Relaxed structures from a DFT study of interstitial Be at the As core of the 90° Shockley partial in BAs (F-43m)

They can include metastable forms and reference structures, such as a clean host or a free molecule. Learned potentials proposed many of the starting structures, and made any amorphous part.

The defect in the dipole's cell (As288B288Be, charge +1), relaxed in r2SCAN:
577
Lattice="16.5858 -16.6472 0.0114 18.557 16.6472 -0.0169 0 0 13.5337" pbc="T T T"
As 17.333 -14.205 0.029
B 19.246 -13.497 0.027
As 13.287 -11.445 0.02
As 19.153 -11.426 0.018
B 15.239 -10.74 0.021
B 21.069 -10.709 0.011
As 9.282 -8.686 0.018
As 15.202 -8.657 0.015
As 21.034 -8.658 0.007
B 17.159 -7.967 0.013
As 17.175 -5.89 0.012
B 24.906 -5.302 0.013
B 7.261 -5.173 0.011
B 13.261 -5.177 0.009
B 19.136 -5.204 0.008
As 24.93 -3.276 0.018
As 7.194 -3.08 0.005
As 13.339 -3.088 0.009
As 19.214 -3.129 0.008
B 26.843 -2.595 0.04
B 3.223 -2.43 0.027
B 15.35 -2.415 0.009
B 21.179 -2.445 -0.001
As 32.339 -0.371 0.007
As 15.565 -0.339 0.022
B 30.372 0.298 0.007
B 0.999 0.355 0.04
B 17.545 0.352 0.004
As 17.786 2.425 0.008
As 29.993 2.371 0.023
As 6.493 2.487 0.008
As 12.064 2.553 0.022
B 25.814 2.997 0.004
B 19.775 3.119 0.005
B 31.939 3.123 0.017
B 13.999 3.178 0.007
As 25.845 5.121 0.003
As 14.077 5.23 0.005
As 19.888 5.194 0.006
B 27.84 5.834 0.006
B 16.02 5.904 0.004
B 21.871 5.874 0.008
As 16.055 7.965 0.003
As 21.907 7.961 0.006
B 12.19 8.638 0.006
B 17.996 8.661 0.002
B 23.877 8.651 0.009
As 12.186 10.679 0.007
As 17.981 10.733 0.002
As 23.863 10.749 0.004
B 14.11 11.378 -0.006
B 19.92 11.432 0.003
As 19.845 13.509 0.005
B 15.955 14.184 -0.002
As 2.998 -0.338 0.069
B 6.746 0.392 0.08
B 11.603 0.569 0.295
B 9.95 0.563 0.993
As 9.326 2.54 1.527
As 10.305 -3.008 1.591
B 7.365 5.964 1.643
As 14.417 -14.214 1.718
B 16.342 -13.5 1.719
As 16.24 -11.427 1.712
As 22.041 -11.399 1.693
B 12.259 -10.787 1.711
B 18.175 -10.732 1.709
As 12.236 -8.674 1.701
As 18.136 -8.66 1.704
As 23.93 -8.653 1.676
B 8.292 -7.969 1.709
B 14.211 -7.971 1.708
B 20.076 -7.965 1.7
B 25.875 -8.011 1.693
As 25.863 -5.985 1.697
As 14.227 -5.875 1.707
As 20.087 -5.901 1.699
As 8.292 -5.842 1.698
B 27.794 -5.338 1.729
B 16.208 -5.195 1.705
B 22.035 -5.224 1.692
B 10.281 -5.128 1.651
As 27.84 -3.299 1.714
As 22.093 -3.158 1.693
As 4.249 -3.104 1.72
As 16.287 -3.114 1.709
B 29.767 -2.578 1.711
B 24.043 -2.501 1.696
B 6.206 -2.367 1.731
B 12.384 -2.355 1.683
B 18.274 -2.427 1.701
As 29.589 -0.522 1.718
As 18.451 -0.35 1.701
As 24.151 -0.413 1.685
B 20.435 0.344 1.68
B 33.25 0.347 1.703
B 14.688 0.365 1.726
As 26.741 2.303 1.737
As 14.897 2.442 1.702
As 20.727 2.412 1.694
As 3.644 2.454 1.712
B 28.887 2.965 1.71
B 16.858 3.127 1.701
B 22.767 3.077 1.693
B 5.522 3.193 1.69
B 11.178 3.304 1.683
As 28.831 5.109 1.701
As 16.964 5.199 1.697
As 22.854 5.166 1.697
As 11.204 5.309 1.69
B 24.859 5.825 1.708
B 13.142 5.936 1.694
B 18.926 5.892 1.696
As 24.879 7.948 1.699
As 13.161 7.974 1.697
As 18.967 7.968 1.696
B 15.094 8.656 1.694
B 20.926 8.662 1.696
As 15.08 10.711 1.695
As 20.914 10.746 1.696
B 17.001 11.421 1.694
B 22.869 11.455 1.697
As 16.931 13.491 1.693
B 18.843 14.201 1.695
As 18.632 16.293 1.702
As 12.725 -0.283 1.768
B 26.128 0.299 1.834
B 3.971 0.375 1.773
Be 27.565 -0.979 1.875
As 6.037 -0.268 1.869
As 9.846 -0.237 3.027
B 8.352 3.275 3.249
B 9.404 -2.301 3.292
As 8.331 5.298 3.313
As 17.339 -14.202 3.411
B 19.25 -13.49 3.411
As 13.291 -11.445 3.402
As 19.155 -11.423 3.4
B 15.243 -10.74 3.402
B 21.075 -10.719 3.392
As 9.28 -8.687 3.399
As 15.205 -8.659 3.398
As 21.039 -8.662 3.389
B 11.25 -7.957 3.388
B 17.161 -7.969 3.395
B 22.972 -7.978 3.374
As 17.177 -5.893 3.394
As 22.972 -5.935 3.381
As 11.257 -5.837 3.37
B 24.919 -5.303 3.382
B 13.25 -5.162 3.399
B 19.136 -5.205 3.391
B 7.311 -5.113 3.399
As 24.934 -3.277 3.372
As 30.673 -3.221 3.418
As 13.306 -3.065 3.408
As 19.212 -3.133 3.39
As 7.301 -2.976 3.394
B 3.208 -2.433 3.405
B 15.334 -2.408 3.405
B 21.174 -2.448 3.385
As 21.314 -0.372 3.376
As 32.369 -0.369 3.409
As 2.981 -0.34 3.421
As 15.54 -0.332 3.444
B 23.264 0.303 3.366
B 30.407 0.306 3.389
B 1.007 0.357 3.402
B 11.787 0.395 3.443
B 17.542 0.354 3.415
As 17.789 2.427 3.394
As 23.704 2.36 3.411
As 30.001 2.373 3.39
As 12.026 2.482 3.371
As 6.471 2.555 3.396
B 13.974 3.143 3.39
B 19.78 3.119 3.388
B 31.946 3.125 3.387
As 25.844 5.118 3.423
As 14.064 5.21 3.385
As 19.891 5.197 3.387
B 27.841 5.831 3.396
B 16.013 5.891 3.387
B 21.877 5.88 3.386
B 10.253 5.967 3.374
As 10.253 7.992 3.384
As 16.05 7.956 3.386
As 21.915 7.972 3.386
B 12.195 8.642 3.389
B 17.993 8.655 3.387
B 23.892 8.67 3.387
As 12.194 10.679 3.406
As 17.978 10.727 3.386
As 23.89 10.783 3.384
B 14.118 11.377 3.398
B 19.915 11.428 3.387
As 19.838 13.504 3.386
B 15.967 14.184 3.393
B 26.844 -2.546 3.452
B 25.817 2.991 3.452
B 6.926 0.56 3.694
As 26.482 -0.539 3.823
B 8.57 0.554 4.402
As 9.191 2.521 4.928
As 10.292 -3.007 5.041
As 24.153 -0.555 4.963
B 7.373 5.957 5.029
As 14.412 -14.216 5.103
B 16.341 -13.502 5.104
As 16.239 -11.429 5.096
As 22.04 -11.387 5.092
B 12.287 -10.749 5.092
B 18.175 -10.733 5.093
As 12.254 -8.654 5.081
As 18.134 -8.662 5.088
As 23.937 -8.649 5.062
B 8.29 -7.971 5.09
B 14.221 -7.96 5.087
B 20.075 -7.971 5.082
B 25.875 -7.981 5.08
As 14.236 -5.872 5.085
As 20.084 -5.91 5.081
As 25.875 -5.948 5.086
As 8.292 -5.848 5.086
B 27.809 -5.29 5.099
B 16.216 -5.194 5.086
B 22.03 -5.241 5.073
B 10.275 -5.128 5.067
As 27.815 -3.253 5.117
As 22.078 -3.192 5.071
As 4.23 -3.122 5.089
As 16.299 -3.117 5.087
B 24.027 -2.57 5.067
B 29.685 -2.502 5.083
B 6.165 -2.37 5.085
B 18.285 -2.426 5.084
B 12.336 -2.349 5.121
As 18.475 -0.35 5.094
As 29.535 -0.405 5.067
B 20.451 0.349 5.078
B 33.287 0.35 5.089
B 3.853 0.372 5.128
B 14.569 0.372 5.148
As 14.881 2.442 5.091
As 20.722 2.419 5.083
As 26.999 2.354 5.147
As 3.641 2.462 5.093
B 16.853 3.123 5.084
B 22.743 3.098 5.082
B 28.973 3.085 5.096
B 5.527 3.215 5.093
B 11.129 3.177 5.058
As 11.177 5.236 5.061
As 16.962 5.198 5.081
As 22.846 5.181 5.082
As 28.886 5.173 5.084
B 13.121 5.902 5.075
B 18.926 5.888 5.08
B 24.846 5.853 5.091
As 13.149 7.953 5.079
As 18.967 7.965 5.079
As 24.873 7.962 5.082
B 15.09 8.636 5.079
B 20.925 8.656 5.079
As 15.083 10.689 5.081
As 20.91 10.739 5.077
B 17.003 11.414 5.08
B 22.862 11.442 5.076
As 16.942 13.487 5.081
B 18.855 14.2 5.084
As 18.67 16.296 5.091
As 5.803 -0.287 5.176
As 12.493 -0.259 5.243
B 27.58 0.321 5.296
As 8.676 -0.267 6.407
B 9.141 -2.331 6.667
As 21.4 -0.377 6.736
B 23.44 0.316 6.721
B 30.429 0.3 6.748
As 23.744 2.378 6.745
B 8.349 3.256 6.66
As 8.323 5.285 6.716
B 10.25 5.949 6.748
As 17.34 -14.203 6.8
B 19.251 -13.493 6.796
As 13.291 -11.441 6.787
As 19.157 -11.421 6.786
B 15.243 -10.737 6.788
B 21.074 -10.702 6.778
As 9.284 -8.681 6.783
As 15.204 -8.654 6.782
As 21.042 -8.647 6.775
B 11.257 -7.965 6.77
B 17.162 -7.965 6.78
B 22.979 -7.962 6.757
As 11.271 -5.856 6.752
As 17.178 -5.888 6.779
As 22.988 -5.913 6.766
B 24.933 -5.256 6.777
B 7.261 -5.172 6.778
B 13.263 -5.176 6.776
B 19.141 -5.202 6.775
As 24.969 -3.205 6.786
As 30.655 -3.221 6.764
As 7.194 -3.079 6.772
As 13.34 -3.088 6.777
As 19.221 -3.129 6.775
B 26.912 -2.575 6.832
B 3.226 -2.43 6.798
B 15.352 -2.415 6.778
B 21.194 -2.447 6.766
As 32.378 -0.374 6.77
As 3.007 -0.337 6.845
As 15.567 -0.339 6.792
B 1.017 0.357 6.82
B 6.746 0.393 6.848
B 17.551 0.353 6.777
As 17.789 2.425 6.777
As 30.008 2.374 6.791
As 6.493 2.488 6.775
As 12.063 2.553 6.789
B 25.824 3.021 6.782
B 19.778 3.118 6.775
B 31.949 3.128 6.785
B 13.998 3.18 6.774
As 25.848 5.136 6.772
As 14.077 5.231 6.772
As 19.888 5.195 6.774
B 27.843 5.843 6.77
B 16.02 5.904 6.772
B 21.872 5.875 6.775
As 10.252 7.981 6.754
As 16.056 7.964 6.773
As 21.907 7.961 6.773
B 12.192 8.641 6.768
B 17.997 8.66 6.771
B 23.877 8.653 6.775
As 12.186 10.682 6.778
As 17.983 10.731 6.772
As 23.863 10.75 6.77
B 14.11 11.376 6.76
B 19.921 11.431 6.773
As 19.848 13.508 6.777
B 15.956 14.18 6.766
As 27.219 -0.579 7.114
B 11.602 0.569 7.062
B 9.95 0.564 7.76
As 29.496 -0.55 8.342
As 9.326 2.54 8.294
As 23.932 -8.648 8.442
B 10.282 -5.126 8.418
As 10.305 -3.007 8.358
As 24.227 -0.402 8.448
B 20.477 0.344 8.45
B 11.178 3.305 8.449
B 7.365 5.968 8.409
As 14.417 -14.214 8.487
B 16.343 -13.5 8.487
As 16.24 -11.427 8.479
As 22.042 -11.396 8.461
B 12.26 -10.783 8.476
B 18.176 -10.73 8.476
As 12.238 -8.671 8.468
As 18.138 -8.657 8.471
B 8.293 -7.965 8.476
B 14.212 -7.969 8.475
B 20.08 -7.961 8.467
B 25.875 -8 8.457
As 25.873 -5.971 8.463
As 14.229 -5.874 8.474
As 20.095 -5.896 8.466
As 8.293 -5.84 8.465
B 27.807 -5.322 8.497
B 16.211 -5.194 8.472
B 22.044 -5.215 8.459
As 27.809 -3.3 8.523
As 4.251 -3.105 8.489
As 16.292 -3.113 8.475
As 22.112 -3.148 8.462
B 29.708 -2.578 8.46
B 24.065 -2.485 8.47
B 6.207 -2.367 8.499
B 12.384 -2.354 8.45
B 18.283 -2.426 8.468
As 18.474 -0.353 8.464
As 12.725 -0.282 8.534
B 33.247 0.347 8.471
B 3.976 0.376 8.545
B 14.688 0.366 8.493
As 26.739 2.322 8.513
As 14.897 2.443 8.468
As 20.74 2.413 8.459
As 3.646 2.455 8.48
B 28.879 2.98 8.471
B 16.858 3.127 8.468
B 22.777 3.078 8.462
B 5.524 3.195 8.458
As 28.832 5.118 8.463
As 16.964 5.199 8.464
As 22.858 5.168 8.463
As 11.204 5.309 8.456
B 24.859 5.836 8.475
B 13.141 5.938 8.46
B 18.926 5.892 8.464
As 13.158 7.977 8.464
As 18.968 7.968 8.464
As 24.879 7.955 8.466
B 15.091 8.658 8.463
B 20.927 8.662 8.464
As 15.075 10.714 8.464
As 20.915 10.745 8.465
B 16.998 11.419 8.462
B 22.869 11.454 8.465
As 16.926 13.487 8.461
B 18.839 14.2 8.465
As 18.631 16.292 8.476
As 6.04 -0.268 8.639
B 26.192 0.297 8.613
As 9.846 -0.237 9.794
B 8.353 3.275 10.016
B 22.97 -7.978 10.141
As 22.972 -5.936 10.149
As 11.258 -5.835 10.137
B 24.913 -5.305 10.149
B 9.404 -2.301 10.059
As 32.292 -0.381 10.128
B 23.324 0.299 10.137
B 30.26 0.305 10.125
As 12.026 2.483 10.138
As 8.331 5.298 10.079
B 10.252 5.968 10.139
As 10.251 7.992 10.147
As 17.336 -14.203 10.18
B 19.248 -13.491 10.179
As 13.284 -11.449 10.167
As 19.153 -11.424 10.168
B 15.239 -10.743 10.168
B 21.074 -10.72 10.159
As 9.281 -8.684 10.165
As 15.203 -8.66 10.164
As 21.038 -8.663 10.156
B 11.251 -7.955 10.155
B 17.161 -7.969 10.162
As 17.179 -5.892 10.16
B 13.251 -5.161 10.166
B 19.14 -5.202 10.157
B 7.312 -5.114 10.166
As 24.934 -3.28 10.155
As 30.641 -3.203 10.177
As 13.308 -3.064 10.174
As 19.221 -3.129 10.157
As 7.302 -2.976 10.162
B 26.843 -2.587 10.212
B 3.206 -2.434 10.172
B 15.336 -2.407 10.171
B 21.186 -2.443 10.152
As 21.358 -0.369 10.152
As 2.978 -0.341 10.191
As 15.545 -0.333 10.205
B 1.001 0.357 10.173
B 11.787 0.395 10.209
B 17.55 0.353 10.176
As 17.792 2.426 10.158
As 23.716 2.362 10.18
As 29.975 2.38 10.15
As 6.472 2.555 10.163
B 25.813 3.016 10.217
B 13.974 3.144 10.156
B 19.783 3.117 10.152
B 31.932 3.117 10.151
As 25.843 5.131 10.187
As 14.063 5.212 10.152
As 19.893 5.196 10.153
B 27.841 5.838 10.161
B 16.012 5.892 10.154
B 21.878 5.879 10.153
As 16.049 7.957 10.152
As 21.916 7.971 10.153
B 12.193 8.641 10.16
B 17.992 8.655 10.154
B 23.892 8.671 10.155
As 12.187 10.674 10.172
As 17.976 10.728 10.153
As 23.891 10.783 10.152
B 14.102 11.387 10.161
B 19.914 11.427 10.154
As 19.836 13.503 10.153
B 15.944 14.182 10.151
As 26.579 -0.574 10.414
B 6.927 0.56 10.462
B 8.571 0.555 11.17
As 9.192 2.521 11.695
As 12.252 -8.655 11.848
As 23.933 -8.654 11.828
B 20.072 -7.973 11.848
B 25.872 -7.99 11.846
As 20.082 -5.911 11.848
B 22.025 -5.24 11.842
B 10.275 -5.129 11.834
As 22.079 -3.187 11.845
As 10.292 -3.007 11.808
B 24.024 -2.574 11.843
B 18.285 -2.426 11.848
As 24.221 -0.552 11.774
B 20.448 0.348 11.839
B 33.22 0.346 11.84
As 20.721 2.418 11.847
B 16.854 3.122 11.848
B 22.74 3.097 11.847
B 11.129 3.177 11.825
As 11.176 5.237 11.827
As 16.963 5.198 11.846
As 22.846 5.179 11.848
B 13.121 5.901 11.844
B 18.927 5.887 11.845
B 7.372 5.953 11.795
As 13.148 7.953 11.847
As 18.966 7.964 11.845
B 15.087 8.639 11.843
B 20.925 8.655 11.846
As 15.077 10.695 11.842
As 20.91 10.738 11.844
B 16.997 11.418 11.844
B 22.862 11.441 11.843
As 16.931 13.492 11.842
B 18.846 14.201 11.845
As 18.634 16.293 11.843
As 14.396 -14.217 11.866
B 16.331 -13.508 11.869
As 16.233 -11.433 11.862
As 22.038 -11.39 11.858
B 12.283 -10.751 11.858
B 18.17 -10.737 11.859
As 18.131 -8.664 11.855
B 8.29 -7.972 11.858
B 14.22 -7.961 11.854
As 25.866 -5.961 11.852
As 14.236 -5.873 11.851
As 8.292 -5.848 11.854
B 27.799 -5.298 11.872
B 16.215 -5.194 11.851
As 27.791 -3.264 11.884
As 4.229 -3.123 11.855
As 16.3 -3.116 11.852
B 29.657 -2.502 11.862
B 6.165 -2.371 11.852
B 12.336 -2.349 11.887
As 29.465 -0.415 11.86
As 5.803 -0.288 11.942
As 18.477 -0.35 11.854
B 27.549 0.323 11.928
B 3.853 0.371 11.894
B 14.57 0.372 11.911
As 14.882 2.442 11.856
As 26.988 2.355 11.881
As 3.64 2.46 11.86
B 28.96 3.088 11.86
B 5.526 3.213 11.859
As 28.881 5.173 11.85
B 24.845 5.853 11.859
As 24.873 7.961 11.851
As 12.494 -0.259 12.007
As 8.677 -0.267 13.174
B 9.141 -2.331 13.433
B 8.349 3.255 13.427
B 11.255 -7.968 13.537
B 22.967 -7.978 13.524
As 11.27 -5.858 13.519
As 22.967 -5.938 13.533
As 30.66 -3.22 13.527
As 26.534 -0.555 13.469
As 21.363 -0.37 13.515
B 23.357 0.301 13.481
As 23.721 2.361 13.513
As 8.322 5.283 13.482
B 10.25 5.946 13.515
As 10.25 7.977 13.52
